Formula, Symmetry, Case, Theory, Remark, Result
La3 Sn1, "Pm-3m, no. 221", -, DFT (r2SCAN), -, T_C 22 K; mean-field ordering temperature 36 K; Curie-Weiss temperature θ_CW 36 K; bandwidth of spin-wave excitations 199 meV
Hf2 Mn3 Si1, "C2/m, no. 12", -, r2SCAN with spin–orbit coupling, -, magnetocrystalline anisotropy coefficient 3.56 MJ/m³; magnetocrystalline anisotropy energy 0.67 meV per magnetic atom; magnetocrystalline anisotropy field μ₀H_A 43 T; magnetic hardness parameter κ 10.14; theoretical maximum energy product 9 kJ/m³
Cd1 Hg1 Se2, "P3m1, no. 156", -, r2SCAN+rVV10, -, electric field gradient V_zz at Hg -0.40 ×10²¹ V/m²; electric field gradient asymmetry η at the mercury nucleus 0.00; modulus of the mercury nuclear quadrupole coupling e²Qq/h 3.78 MHz; highest Hg NQR frequency 1.89 MHz
In6 S7, "P2₁/m, no. 11", mobile holes (h⁺), r2SCAN with spin–orbit coupling, "The undoped crystal's own electrons and holes change the coefficient by 10 μV/K or more up to 10¹⁸ per cm³ at 600 K and up to 10¹⁹ at 900 K, and the second set's often at heavier doping and lower temperature too. Those values, of which some even have their sign reversed, hang on the gap, and on giving electrons and holes the same relaxation time. r2SCAN usually makes a gap too narrow. HSE06 gives these bands a gap of 0.81 eV", Seebeck coefficient at 900 K and a carrier concentration of 1e+18 cm⁻³ -18 uV/K
Cr1 Li1 O7 P2, "P2₁, no. 4", -, r2SCAN+U, -, rms displacement u_rms of Li along [100] at T = 298 K 0.126 Å; b-axis RMS displacement of Li at 298 K 0.109 Å; Li c-axis RMS displacement at 298 K 0.120 Å; rms displacement u_rms of Cr along [100] at T = 298 K 0.061 Å; b-axis RMS displacement of Cr at 298 K 0.061 Å; Cr c-axis RMS displacement at 298 K 0.064 Å
Fe1 Lu6 Sb2, "P-62m, no. 189", -, r2SCAN with spin–orbit coupling, -, Fe orbital magnetic moment (spin quantization axis along c) 0.035 Bohr magnetons
Ca1 O7 S2, "P-1, no. 2", CB electrons, r2SCAN with spin–orbit coupling, -, Seebeck coefficient at room temperature and a carrier concentration of 1e+21 cm⁻³ -19 uV/K
P63/mmc AgCoO2(0001) on P6322 BaAl2O4(0001), -, -, r2SCAN+rVV10, -, interface dipole barrier 2.33 eV
Al3 La1 Pt1, "Pnma, no. 62", -, DFT (r2SCAN), -, electric field gradient V_zz at Pt -6.42 ×10²¹ V/m²; electric field gradient asymmetry η at the platinum nucleus 0.53
Cu2 O3, "Fdd2, no. 43", vanadium dopant on a copper site, r2SCAN with HSE06 band edges, further charges may be stable, double donor level (+2/+1) below E_c 0.30 eV
Mn5 Ti4 V1, "P4/mmm, no. 123", -, DFT (r2SCAN), -, mean V spin magnetic moment including the spin polarization it induces 1.98 Bohr magnetons
corundum (Al₂O₃), -, "vanadium dopant on an aluminum site, at the defect's most favorable μ limit", r2SCAN with HSE06 band edges, -, defect formation energy E^f for a mid-gap Fermi level 0.56 eV
Ba3V2S7, P63, -, r2SCAN+rVV10, -, Ba c-axis RMS displacement at 298 K 0.137 Å; √⟨u_⊥c²⟩ of Ba at 298 K 0.114 Å; V c-axis RMS displacement at 298 K 0.089 Å; √⟨u_⊥c²⟩ of V at 298 K 0.101 Å; S c-axis RMS displacement at 298 K 0.118 Å; √⟨u_⊥c²⟩ of S at 298 K 0.117 Å
Cu2 S2 Se1 Si1, "Imm2, no. 44", nitrogen dopant on a sulfur site, hybrid DFT (HSE06), -, acceptor ionization energy (0/−1) 0.29 eV; acceptor level (0/−1) below E_c 0.97 eV
As3 O1 Sr6, "Cmc2₁, no. 36", -, r2SCAN+rVV10, -, total magnetic moment per atom 0.00 μB/atom
Ag2 Hg1 S2 Se2 Sn1, "Fmm2, no. 42", -, HSE06 with spin–orbit coupling, -, "thermopower S (undoped, T = 300 K) -640 uV/K; thermopower S (undoped, T = 600 K) -345 uV/K; thermopower S (undoped, T = 900 K) -232 uV/K"